Calculated properties

MACE-MPA-0 (machine-learned potential) predicts that a neutral missing copper atom (VCu) in SrCu2Al3 (Cmcm) (24-atom supercell, elemental reference states) has a defect formation enthalpy ΔHf of 1.26 eV.
r²SCAN-L predicts that CuO (I4/m) has a density of states within about 0.4 eV of the Fermi energy of 0.556 states/eV per atom.
HSE06+D3(BJ) gives Nb2SiSSe (P3m1) a density of states within about 0.4 eV of the Fermi energy of 0.291 states/eV per atom.
optPBE-vdW predicts that a neutral aluminum-on-copper antisite defect (AlCu) in ordered Hf0.5Ti0.5CoCuAl (P-4m2) (32-atom supercell, elemental reference states) (remark: doubtful: it includes the strain energy of another functional's geometry) has a defect formation enthalpy ΔHf of 0.01 eV.
AM05 predicts that scandium incorporated on the lead sublattice (ScPb) in tetragonal PbTiO3 (P4mm) (substitution level 1/8) (remark: doubtful) has a net spin magnetization integrated over the cell of 0.020 Bohr magnetons and a maximum site-projected spin moment of 0.004 Bohr magnetons.
HSE06+BSE gives LaAlO3 (P2_1/m) a n(589 nm) with excitonic effects of 1.905. Experiment gives LaAlO3 (phase not stated) a refractive index of 4.98 (at 299792 nm, at 1 THz).
DFT-PBEsol predicts that a neutral Cl vacancy in MgMnBi2S4Cl2 (C2/m) (30-atom cell) (remark: not the ground state; doubtful) has a calculated widest gap in the density of states around EF of 0.328 eV.
DFT-r2SCAN predicts that a (100)-oriented surface of Ag2CuSn (Pmmn) (6.9 Å thin film) has an average distance from each atom to its closest neighbor of 2.827 angstrom, a separation of the film's two opposite outermost atomic planes of 4.961 angstrom and a separation of the closest pair of atoms of 2.772 angstrom.
DFT (LDA) predicts that TiTe4 (P4/mcc) (remark: doubtful: it includes the strain energy of another functional's geometry) has an E_form of -0.42 eV atom⁻¹.
DFT-r2SCAN predicts that a (110)-oriented surface of B4CO4 (I-4) (8.1 Å thin film) has an IP of 7.22 eV.
PBEsol+D3(BJ) gives SnGe2Se6 (C2/c) a calculated bandgap of 1.18 eV.
SevenNet-0+D3(BJ) (machine-learned potential) gives the (010) surface of K2Ti2O5 (C2/m) (5.7 Å film) a surface formation energy of 0.78 J/m².